r2SCAN meta-GGA gives RbIn (R-3m) a resistivity at 300 K of a square wire 8 nm wide in r2SCAN, with any correction for spin-orbit coupling of 92.7 μΩ cm, a Drude lifetime of the electrons at 300 K in r2SCAN, with any correction for spin-orbit coupling of 10.9 fs, a phonon-limited resistivity at 77 K by Ziman's formula in r2SCAN, with any correction for spin-orbit coupling of 17.67 μΩ cm, a plasma energy in r2SCAN, with any correction for spin-orbit coupling of 2.43 eV, a rise of the phonon-limited resistivity with temperature at 300 K in r2SCAN, with any correction for spin-orbit coupling of 0.339 % per K and a ratio of the highest to the lowest resistivity by direction of 1.81. r2SCAN meta-GGA gives CaZn5 (P6/mmm) (spin-orbit: if heavy) a resistivity at 300 K of a square wire 8 nm wide in r2SCAN, with any correction for spin-orbit coupling of 16.9 μΩ cm. r2SCAN meta-GGA gives Sc3Pd4Ge4 (Immm) (spin-orbit: if heavy) a resistivity at 300 K of a square wire 8 nm wide in r2SCAN, with any correction for spin-orbit coupling of 64.6 μΩ cm. r2SCAN meta-GGA gives Cu2Ag3 (P4/nmm) a resistivity at 300 K of a square wire 8 nm wide in r2SCAN, with any correction for spin-orbit coupling of 10.4 μΩ cm, a Drude lifetime of the electrons at 300 K in r2SCAN, with any correction for spin-orbit coupling of 23.4 fs, a phonon-limited resistivity at 77 K by Ziman's formula in r2SCAN, with any correction for spin-orbit coupling of 0.54 μΩ cm, a plasma energy in r2SCAN, with any correction for spin-orbit coupling of 8.71 eV, a rise of the phonon-limited resistivity with temperature at 300 K in r2SCAN, with any correction for spin-orbit coupling of 0.349 % per K and a ratio of the highest to the lowest resistivity by direction of 1.03. r2SCAN meta-GGA predicts that Nb2CH (P3m1) has a resistivity at 300 K of a square wire 8 nm wide in r2SCAN, with any correction for spin-orbit coupling of 25.1 μΩ cm, a Drude lifetime of the electrons at 300 K in r2SCAN, with any correction for spin-orbit coupling of 14.7 fs, a phonon-limited resistivity at 77 K by Ziman's formula in r2SCAN, with any correction for spin-orbit coupling of 1.03 μΩ cm, a plasma energy in r2SCAN, with any correction for spin-orbit coupling of 5.53 eV, a rise of the phonon-limited resistivity with temperature at 300 K in r2SCAN, with any correction for spin-orbit coupling of 0.431 % per K and a ratio of the highest to the lowest resistivity by direction of 1.01. r2SCAN meta-GGA predicts that Sc4Ru3Ga (R-3m) has a resistivity at 300 K of a square wire 8 nm wide in r2SCAN, with any correction for spin-orbit coupling of 38.2 μΩ cm, a Drude lifetime of the electrons at 300 K in r2SCAN, with any correction for spin-orbit coupling of 16.2 fs, a phonon-limited resistivity at 77 K by Ziman's formula in r2SCAN, with any correction for spin-orbit coupling of 2.88 μΩ cm, a plasma energy in r2SCAN of 3.94 eV, a rise of the phonon-limited resistivity with temperature at 300 K in r2SCAN, with any correction for spin-orbit coupling of 0.368 % per K and a ratio of the highest to the lowest resistivity by direction in r2SCAN, with any correction for spin-orbit coupling of 1.06. r2SCAN meta-GGA predicts that TiV3Zn2C2 (P3m1) has a resistivity at 300 K of a square wire 8 nm wide in r2SCAN, with any correction for spin-orbit coupling of 84.0 μΩ cm, a Drude lifetime of the electrons at 300 K in r2SCAN, with any correction for spin-orbit coupling of 9.4 fs, a phonon-limited resistivity at 77 K by Ziman's formula in r2SCAN, with any correction for spin-orbit coupling of 13.12 μΩ cm, a plasma energy in r2SCAN, with any correction for spin-orbit coupling of 2.48 eV, a rise of the phonon-limited resistivity with temperature at 300 K of 0.376 % per K and a ratio of the highest to the lowest resistivity by direction in r2SCAN, with any correction for spin-orbit coupling of 2.17. r2SCAN meta-GGA predicts that ordered Zr0.75Ti0.25N (Cmmm) (spin-orbit: if heavy) has a resistivity at 300 K of a square wire 8 nm wide in r2SCAN, with any correction for spin-orbit coupling of 25.3 μΩ cm. r2SCAN meta-GGA predicts that Nb2B3 (Cmcm) has a resistivity at 300 K of a square wire 8 nm wide in r2SCAN, with any correction for spin-orbit coupling of 18.5 μΩ cm, a Drude lifetime of the electrons at 300 K in r2SCAN, with any correction for spin-orbit coupling of 12.8 fs, a phonon-limited resistivity at 77 K by Ziman's formula in r2SCAN, with any correction for spin-orbit coupling of 0.83 μΩ cm, a plasma energy in r2SCAN, with any correction for spin-orbit coupling of 5.67 eV, a rise of the phonon-limited resistivity with temperature at 300 K in r2SCAN, with any correction for spin-orbit coupling of 0.458 % per K and a ratio of the highest to the lowest resistivity by direction in r2SCAN, with any correction for spin-orbit coupling of 1.82. r2SCAN meta-GGA gives La3P2S (Immm) a resistivity at 300 K of a square wire 8 nm wide in r2SCAN, with any correction for spin-orbit coupling of 41.0 μΩ cm, a Drude lifetime of the electrons at 300 K of 17.4 fs, a phonon-limited resistivity at 77 K by Ziman's formula in r2SCAN, with any correction for spin-orbit coupling of 2.64 μΩ cm, a plasma energy in r2SCAN of 3.77 eV, a rise of the phonon-limited resistivity with temperature at 300 K in r2SCAN, with any correction for spin-orbit coupling of 0.374 % per K and a ratio of the highest to the lowest resistivity by direction in r2SCAN, with any correction for spin-orbit coupling of 1.07. r2SCAN meta-GGA gives epsilon-dititanium nitride (P42/mnm) a resistivity at 300 K of a square wire 8 nm wide in r2SCAN, with any correction for spin-orbit coupling of 18.5 μΩ cm, a Drude lifetime of the electrons at 300 K in r2SCAN, with any correction for spin-orbit coupling of 13.7 fs, a phonon-limited resistivity at 77 K by Ziman's formula in r2SCAN, with any correction for spin-orbit coupling of 1.46 μΩ cm, a plasma energy in r2SCAN, with any correction for spin-orbit coupling of 3.95 eV, a rise of the phonon-limited resistivity with temperature at 300 K in r2SCAN, with any correction for spin-orbit coupling of 0.451 % per K and a ratio of the highest to the lowest resistivity by direction in r2SCAN, with any correction for spin-orbit coupling of 2.90. r2SCAN meta-GGA gives ErB2C2 (P4/mbm) a resistivity at 300 K of a square wire 8 nm wide in r2SCAN, with any correction for spin-orbit coupling of 35.4 μΩ cm, a Drude lifetime of the electrons at 300 K in r2SCAN, with any correction for spin-orbit coupling of 9.8 fs, a phonon-limited resistivity at 77 K by Ziman's formula of 1.42 μΩ cm, a plasma energy in r2SCAN, with any correction for spin-orbit coupling of 5.35 eV, a rise of the phonon-limited resistivity with temperature at 300 K in r2SCAN, with any correction for spin-orbit coupling of 0.471 % per K and a ratio of the highest to the lowest resistivity by direction in r2SCAN, with any correction for spin-orbit coupling of 1.03. r2SCAN meta-GGA gives TiNb4Mo3 (Pmmm) a resistivity at 300 K of a square wire 8 nm wide in r2SCAN, with any correction for spin-orbit coupling of 21.1 μΩ cm, a Drude lifetime of the electrons at 300 K in r2SCAN, with any correction for spin-orbit coupling of 7.2 fs, a phonon-limited resistivity at 77 K by Ziman's formula in r2SCAN, with any correction for spin-orbit coupling of 2.64 μΩ cm, a plasma energy in r2SCAN, with any correction for spin-orbit coupling of 5.99 eV, a rise of the phonon-limited resistivity with temperature at 300 K in r2SCAN, with any correction for spin-orbit coupling of 0.368 % per K and a ratio of the highest to the lowest resistivity by direction of 1.90. r2SCAN meta-GGA predicts that Ti5Ge2C3 (R-3m) (spin-orbit: if heavy) has a resistivity at 300 K of a square wire 8 nm wide in r2SCAN, with any correction for spin-orbit coupling of 26.1 μΩ cm. r2SCAN meta-GGA predicts that ordered Mg0.5Cd0.5Ag3 (Pmm2) (spin-orbit: if heavy) has a resistivity at 300 K of a square wire 8 nm wide in r2SCAN, with any correction for spin-orbit coupling of 14.4 μΩ cm. r2SCAN meta-GGA predicts that SrCa2Ga2Si2 (Immm) has a resistivity at 300 K of a square wire 8 nm wide in r2SCAN, with any correction for spin-orbit coupling of 45.7 μΩ cm, a Drude lifetime of the electrons at 300 K in r2SCAN, with any correction for spin-orbit coupling of 14.7 fs, a phonon-limited resistivity at 77 K by Ziman's formula in r2SCAN, with any correction for spin-orbit coupling of 7.61 μΩ cm, a plasma energy in r2SCAN, with any correction for spin-orbit coupling of 2.70 eV, a rise of the phonon-limited resistivity with temperature at 300 K in r2SCAN, with any correction for spin-orbit coupling of 0.361 % per K and a ratio of the highest to the lowest resistivity by direction of 8.60. r2SCAN meta-GGA gives divanadium carbide (P-3m1) a resistivity at 300 K of a square wire 8 nm wide in r2SCAN, with any correction for spin-orbit coupling of 47.9 μΩ cm, a Drude lifetime of the electrons at 300 K in r2SCAN, with any correction for spin-orbit coupling of 26.9 fs, a phonon-limited resistivity at 77 K by Ziman's formula in r2SCAN, with any correction for spin-orbit coupling of 1.88 μΩ cm, a plasma energy in r2SCAN, with any correction for spin-orbit coupling of 2.75 eV, a rise of the phonon-limited resistivity with temperature at 300 K of 0.439 % per K and a ratio of the highest to the lowest resistivity by direction in r2SCAN, with any correction for spin-orbit coupling of 1.22. r2SCAN meta-GGA predicts that Li2PdH2 (I4/mmm) has a resistivity at 300 K of a square wire 8 nm wide in r2SCAN, with any correction for spin-orbit coupling of 26.0 μΩ cm, a Drude lifetime of the electrons at 300 K of 43.1 fs, a phonon-limited resistivity at 77 K by Ziman's formula in r2SCAN, with any correction for spin-orbit coupling of 0.78 μΩ cm, a plasma energy in r2SCAN of 3.25 eV, a rise of the phonon-limited resistivity with temperature at 300 K in r2SCAN, with any correction for spin-orbit coupling of 0.560 % per K and a ratio of the highest to the lowest resistivity by direction in r2SCAN, with any correction for spin-orbit coupling of 18.39. r2SCAN meta-GGA predicts that In3S4 (Fd-3m) has a resistivity at 300 K of a square wire 8 nm wide in r2SCAN, with any correction for spin-orbit coupling of 165.5 μΩ cm, a Drude lifetime of the electrons at 300 K in r2SCAN, with any correction for spin-orbit coupling of 2.7 fs, a phonon-limited resistivity at 77 K by Ziman's formula of 27.90 μΩ cm, a plasma energy in r2SCAN, with any correction for spin-orbit coupling of 3.55 eV, a rise of the phonon-limited resistivity with temperature at 300 K in r2SCAN, with any correction for spin-orbit coupling of 0.352 % per K and a ratio of the highest to the lowest resistivity by direction in r2SCAN, with any correction for spin-orbit coupling of 1.00. r2SCAN meta-GGA predicts that Ca3InN (Pm-3m) has a resistivity at 300 K of a square wire 8 nm wide in r2SCAN, with any correction for spin-orbit coupling of 31.4 μΩ cm, a Drude lifetime of the electrons at 300 K in r2SCAN, with any correction for spin-orbit coupling of 12.3 fs, a phonon-limited resistivity at 77 K by Ziman's formula in r2SCAN, with any correction for spin-orbit coupling of 4.98 μΩ cm, a plasma energy in r2SCAN, with any correction for spin-orbit coupling of 3.81 eV, a rise of the phonon-limited resistivity with temperature at 300 K of 0.359 % per K and a ratio of the highest to the lowest resistivity by direction in r2SCAN, with any correction for spin-orbit coupling of 1.00. r2SCAN meta-GGA predicts that Sc2Zr3N4 (C2/m) (spin-orbit: if heavy) has a resistivity at 300 K of a square wire 8 nm wide in r2SCAN, with any correction for spin-orbit coupling of 39.8 μΩ cm. r2SCAN meta-GGA predicts that Nb3B4 (Immm) has a resistivity at 300 K of a square wire 8 nm wide in r2SCAN, with any correction for spin-orbit coupling of 18.7 μΩ cm, a Drude lifetime of the electrons at 300 K in r2SCAN, with any correction for spin-orbit coupling of 14.7 fs, a phonon-limited resistivity at 77 K by Ziman's formula in r2SCAN, with any correction for spin-orbit coupling of 0.65 μΩ cm, a plasma energy in r2SCAN, with any correction for spin-orbit coupling of 5.83 eV, a rise of the phonon-limited resistivity with temperature at 300 K in r2SCAN, with any correction for spin-orbit coupling of 0.461 % per K and a ratio of the highest to the lowest resistivity by direction of 1.43. r2SCAN meta-GGA gives η2-CuAl (C2/m) a resistivity at 300 K of a square wire 8 nm wide in r2SCAN, with any correction for spin-orbit coupling of 17.2 μΩ cm, a Drude lifetime of the electrons at 300 K in r2SCAN, with any correction for spin-orbit coupling of 22.1 fs, a phonon-limited resistivity at 77 K by Ziman's formula in r2SCAN, with any correction for spin-orbit coupling of 0.56 μΩ cm, a plasma energy in r2SCAN, with any correction for spin-orbit coupling of 6.81 eV, a rise of the phonon-limited resistivity with temperature at 300 K of 0.386 % per K and a ratio of the highest to the lowest resistivity by direction in r2SCAN, with any correction for spin-orbit coupling of 1.54. r2SCAN meta-GGA predicts that CaZn2 (Imma) has a resistivity at 300 K of a square wire 8 nm wide in r2SCAN, with any correction for spin-orbit coupling of 35.8 μΩ cm, a Drude lifetime of the electrons at 300 K in r2SCAN, with any correction for spin-orbit coupling of 10.6 fs, a phonon-limited resistivity at 77 K by Ziman's formula in r2SCAN, with any correction for spin-orbit coupling of 3.89 μΩ cm, a plasma energy in r2SCAN, with any correction for spin-orbit coupling of 4.67 eV, a rise of the phonon-limited resistivity with temperature at 300 K in r2SCAN, with any correction for spin-orbit coupling of 0.351 % per K and a ratio of the highest to the lowest resistivity by direction of 1.42. r2SCAN meta-GGA gives L12 MgAg3 a resistivity at 300 K of a square wire 8 nm wide in r2SCAN, with any correction for spin-orbit coupling of 12.6 μΩ cm, a Drude lifetime of the electrons at 300 K in r2SCAN, with any correction for spin-orbit coupling of 20.2 fs, a phonon-limited resistivity at 77 K by Ziman's formula in r2SCAN, with any correction for spin-orbit coupling of 0.58 μΩ cm, a plasma energy in r2SCAN, with any correction for spin-orbit coupling of 8.97 eV, a rise of the phonon-limited resistivity with temperature at 300 K in r2SCAN, with any correction for spin-orbit coupling of 0.351 % per K and a ratio of the highest to the lowest resistivity by direction of 1.00. r2SCAN meta-GGA predicts that Zr3RhN (Cmcm) has a resistivity at 300 K of a square wire 8 nm wide in r2SCAN, with any correction for spin-orbit coupling of 43.3 μΩ cm, a Drude lifetime of the electrons at 300 K of 11.07 fs, a phonon-limited resistivity at 77 K by Ziman's formula in r2SCAN, with any correction for spin-orbit coupling of 6.59 μΩ cm, a plasma energy in r2SCAN of 3.16 eV, a rise of the phonon-limited resistivity with temperature at 300 K in r2SCAN, with any correction for spin-orbit coupling of 0.374 % per K and a ratio of the highest to the lowest resistivity by direction in r2SCAN, with any correction for spin-orbit coupling of 1.91. r2SCAN meta-GGA gives TbB2C2 (P4/mbm) a resistivity at 300 K of a square wire 8 nm wide in r2SCAN, with any correction for spin-orbit coupling of 33.9 μΩ cm, a Drude lifetime of the electrons at 300 K of 10.7 fs, a phonon-limited resistivity at 77 K by Ziman's formula in r2SCAN, with any correction for spin-orbit coupling of 1.34 μΩ cm, a plasma energy in r2SCAN of 5.29 eV, a rise of the phonon-limited resistivity with temperature at 300 K in r2SCAN, with any correction for spin-orbit coupling of 0.475 % per K and a ratio of the highest to the lowest resistivity by direction in r2SCAN, with any correction for spin-orbit coupling of 1.03. r2SCAN meta-GGA predicts that Sc3MgRu4 (Im-3m) (spin-orbit: if heavy) has a resistivity at 300 K of a square wire 8 nm wide in r2SCAN, with any correction for spin-orbit coupling of 23.4 μΩ cm. r2SCAN meta-GGA gives beta1-NiZn (spin-orbit: if heavy) a resistivity at 300 K of a square wire 8 nm wide in r2SCAN, with any correction for spin-orbit coupling of 10.6 μΩ cm. r2SCAN meta-GGA gives Sc5Ti3N8 (R-3m) a resistivity at 300 K of a square wire 8 nm wide in r2SCAN, with any correction for spin-orbit coupling of 31.9 μΩ cm, a Drude lifetime of the electrons at 300 K in r2SCAN, with any correction for spin-orbit coupling of 11.2 fs, a phonon-limited resistivity at 77 K by Ziman's formula in r2SCAN, with any correction for spin-orbit coupling of 0.78 μΩ cm, a plasma energy in r2SCAN, with any correction for spin-orbit coupling of 5.25 eV, a rise of the phonon-limited resistivity with temperature at 300 K in r2SCAN, with any correction for spin-orbit coupling of 0.491 % per K and a ratio of the highest to the lowest resistivity by direction of 1.03. the Boltzmann equation for a metal (on r2SCAN's electron-phonon coupling, with PBEsol's spin-orbit correction) gives TaTeS (P21/m) a resistivity at 300 K of a square wire 8 nm wide in r2SCAN, with any correction for spin-orbit coupling of 76.3 μΩ cm, a Drude lifetime of the electrons at 300 K in r2SCAN, with any correction for spin-orbit coupling of 5.0 fs, a ratio of the highest to the lowest resistivity by direction in r2SCAN, with any correction for spin-orbit coupling of 16.63 and a phonon-limited resistivity at 300 K along the best direction in r2SCAN, with any correction for spin-orbit coupling of 69.43 μΩ cm. r2SCAN meta-GGA gives Y2BC2 (I4/mmm) a resistivity at 300 K of a square wire 8 nm wide in r2SCAN, with any correction for spin-orbit coupling of 22.8 μΩ cm, a Drude lifetime of the electrons at 300 K of 9.6 fs, a phonon-limited resistivity at 77 K by Ziman's formula in r2SCAN, with any correction for spin-orbit coupling of 2.86 μΩ cm, a plasma energy in r2SCAN of 4.06 eV, a rise of the phonon-limited resistivity with temperature at 300 K in r2SCAN, with any correction for spin-orbit coupling of 0.444 % per K and a ratio of the highest to the lowest resistivity by direction in r2SCAN, with any correction for spin-orbit coupling of 3.29.